First-principles data

formula	space group	system	method	remark	result
NbW3S4Se4	Imm2	-	LDA	doubtful: it includes the strain energy of another functional's geometry	ΔH_f -0.88 eV/atom
Fe5Cu2Ni	R-3m	-	MACE-MPA-0 (machine-learned potential)	without LO-TO splitting	ω_max(Γ) 219 1/cm
C20Br14N4	P-1	at 3 GPa	r²SCAN+D3(BJ)	-	electron effective mass 1.50 m0
KLiCrO4	I-4	under biaxial strain of -1% in the (001) plane	PBEsol	-	ΔE vs. the undeformed cell 0.449 meV per atom; average in-plane stress (tensile positive) -0.308 GPa